DFT results

(111)-oriented Bi₂Au surface [Fm3̄m], t_film = 8.2 Å; GGA-PBE; mean distance to the nearest neighbour: 3.037 Å; distance between the film's outermost nuclei: 5.989 Å; shortest distance between two atoms: 3.027 Å
TlCsClI [P4mm]; PET-OMat-S (machine-learned potential); shear modulus (Hill average): 3.75 GPa; Young's modulus (Hill average): 9.95 GPa; elastic constant C11: 18.69 GPa; elastic constant C12: 11.05 GPa; elastic constant C13: 3.61 GPa; elastic constant C33: 14.82 GPa